Q: What does HISS give for Fe₄Ni₅(100) surface [I4/mmm] (15.0 Å slab)?
A: The calculated E_g is 0.00 eV.

Q: What does DFT (r2SCAN) give for Pd5Sn [R32]?
A: The mean density of states in a window of roughly ±0.4 eV centred on E_F is 0.685 states/eV per atom, the arithmetic mean of the Voigt and Reuss shear moduli is 44.91 GPa, the VRH-averaged elastic modulus E is 124.0 GPa, the second-order elastic constant C11 is 245.2 GPa, the second-order elastic constant C12 is 158.1 GPa and the second-order elastic constant C13 is 120.8 GPa.

Task: estimate the DFT (r2SCAN) result for the (001) surface of LaRuIn4 [Pmma] (22.2 Å film).
Answer: mean distance to the closest neighbouring atom 2.824 Å, distance between the top and bottom atomic planes of the slab 20.24 Å and min. internuclear distance 2.612 Å

Task: estimate the DFT (LDA) result for SrPbSe₂ [R-3m].
Answer: calculated smallest valence-to-conduction band gap at the same k-point 1.435 eV

Task: estimate the WC result for RhPtNiAl₃ [P4mm].
Answer: mean density of states in a window of roughly ±0.4 eV centred on E_F 0.399 states/eV per atom

Task: estimate the DFT-PBEsol result for Fe₅Rh [C2/m].
Answer: formation energy 0.02 eV/atom

Task: estimate the DFT-PBEsol result for CaMgAgGaSe₄ [I-4].
Answer: hole effective mass (harmonic mean over directions) 1.978 m_e, arithmetic mean of the Voigt and Reuss shear moduli 8.93 GPa, VRH-averaged elastic modulus E 25.23 GPa, highest Gamma-point phonon wavenumber of the calculated cell 282.5 cm^-1, ΔE_mix vs. I-42m Mg₂AgGaSe₄ and I-42m Ca₂AgGaSe₄ -0.699 meV/atom and VRH Poisson's ratio 0.412

Task: estimate the hybrid DFT (HSE06) result for the neutral point defect V_Ag in Ca₂AgO₆At [R3] (40-atom supercell).
Answer: calculated HOMO-LUMO gap 0.000 eV

Task: estimate the hybrid DFT (HSE06) result for ZrAuGe₂(100) surface [P4/nmm] (13.6 Å slab).
Answer: mean density of states in a window of roughly ±0.2 eV centred on E_F 0.452 states/eV per atom

Q: What does hybrid DFT (HSE06) give for the point defect Hf_Ta in Ba₂TiTaO₆ [Fm-3m] (1/4 substitution)?
A: The energy of substitution is -2.24 eV.

Task: estimate the DFT-PBEsol result for the neutral point defect V_S (site 1 of 2) in a sheet of Sb₂SSeTe (20-atom supercell).
Answer: calculated largest E_g near the Fermi energy 0.499 eV and calculated HOMO-LUMO gap 0.081 eV

Q: What does DFT (r2SCAN) give for the (10-10) surface of MgPb2S2Se [P-3m1] (14.0 Å film)?
A: The E_vac − E_CBM is 3.92 eV.